Computed values

Crystal  Space group  Functional  Density of states within about 0.2 eV of the Fermi energy [states/eV per atom]
tetragonal Ba₂Cd₄InSi₃  P4̄m2  DFT-r2SCAN  0.267